## BaIrIn2 intermetallic (space group No. 160), substitutional Sn on the In site (Sn_In) (site 2 of 2), 1 in 16
N12 results
density of states within about 0.4 eV of the Fermi level: 0.570 states/eV per atom

## Mg2SiGeO6 (space group No. 12)
HSE results
lattice constant a: 9.209 Å
lattice constant b: 2.743 Å
lattice constant c: 6.787 Å
density: 4.755 g/cm³
mean distance to the nearest neighbour: 1.866 Å
β of the conventional cell: 91.50 °

## InGaNAs (space group No. 26), (110) face, 9.9 Å film
HSE results
calculated band gap: 1.25 eV

## FePd2Ni5 intermetallic (space group No. 139), neutral missing Pd atom (v_Pd), 32-atom cell
GGA-PBEsol results
density of states within about 0.4 eV of the Fermi level: 1.105 states/eV per atom
spin polarisation near the Fermi level: -48.25 %
net spin moment of the cell: 26.29 μB
largest spin moment on one atom: 2.885 μB

## lead ruthenium oxide PbRu2O6 (space group No. 162), neutral Pb on the Ru site (Pb_Ru), 27-atom cell
r²SCAN results
remark: doubtful: the moment doesn't fit the electron count, so bands are partly filled on this k-mesh
net spin moment of the cell: 2.144 μB
largest spin moment on one atom: 1.460 μB

## Co5Pt7 intermetallic (space group No. 8), substitutional Ni on the Co site (Ni_Co) (site 4 of 5), 1 in 15
PET-OMat-S (machine-learned potential) results
substitution energy: 0.06 eV

## RuAl2 (space group Fddd), Tl substituting for Al, 6.25% Tl
r²SCAN results
lattice constant a: 4.753 Å
lattice constant b: 8.065 Å
lattice constant c: 8.844 Å
mean distance from the doped site to its 10 nearest neighbours: 2.746 Å
change in volume per atom: 2.774 %

## Hf3Zr3NbN8 (space group R-3m), W substituting for Zr, 1 in 6
r²SCAN results
density of states within about 0.4 eV of the Fermi level: 0.255 states/eV per atom

## FePdNi3 intermetallic (space group No. 2)
r²SCAN results
net moment: 1.10 μB per atom

## PdAu6Cu intermetallic (space group No. 123), neutral missing Au atom (v_Au) (next to 8 Au and 4 Cu), 32-atom cell, from the pure elements
GGA-PBEsol results
defect formation energy: 0.73 eV

## Ta5W3 intermetallic (space group No. 155)
GGA-PBEsol results
volume: 17.2 Å³ per atom

## Ag7In2Ga2Sn intermetallic (space group No. 65), substitutional Cd on the Ag site (Cd_Ag) (next to 8 Ag and 4 Sn), 1 in 14
BEEF-vdW results
density of states within about 0.4 eV of the Fermi level: 0.318 states/eV per atom